First-principles data

SevenNet-l3i5 (machine-learned potential) gives anti-CdI2-type dititanium oxide in P-3m1 (uniaxial [1-100] strain of -1%) an energy relative to the unstrained cell of 1.043 meV/atom and a uniaxial stress, positive in tension of -2.692 GPa.
AM05 predicts that Zn₂InPN₄ in I-4 (constrained to the Zn₂GaPN₄ lattice) has a theoretical smallest direct gap of 2.483 eV.
DFT-LDA predicts that La₂AsTe in P4/mmm (remark: without LO-TO splitting) has a highest zone-center phonon frequency of 185 cm⁻¹.
GGA-PBEsol predicts that LaRuGe in P6₃/mmc has a density of states within about 0.2 eV of the Fermi level of 0.747 states/eV per atom, a Drude plasma energy (mean over directions) of 3.910 eV, a Drude plasma energy (in the basal plane) of 4.121 eV, a Drude plasma energy (along c) of 3.448 eV, a resistivity times mean free path, ρλ (mean over directions) of 15.89 10⁻¹⁶ Ω m² and a resistivity times mean free path, ρλ (in the basal plane) of 15.07 10⁻¹⁶ Ω m².
PET-OMat-S (machine-learned potential) predicts that Cs2Al2As2S in C2/m (remark: without LO-TO splitting) has a highest zone-center phonon frequency of 385 cm⁻¹.
rVV10 gives Ge₂SSe₃ in P-1 (constrained to the Hf₂SSe₃ lattice) a density of states within about 0.4 eV of the Fermi level of 0.612 states/eV per atom.
GGA-PBEsol gives SrLaPt₂As₂ in P-3m1 an elastic constant C33 of 113.6 GPa, an elastic constant C44 of 34.54 GPa, a Drude plasma energy (mean over directions) of 3.539 eV, a Drude plasma energy (in the basal plane) of 4.310 eV, a Drude plasma energy (along c) of 0.649 eV and a resistivity times mean free path, ρλ (mean over directions) of 27.88 10⁻¹⁶ Ω m².
mBJ gives Li2TlPO4 in I-42m a hole mass (harmonic mean over directions) of 1.112 m_e.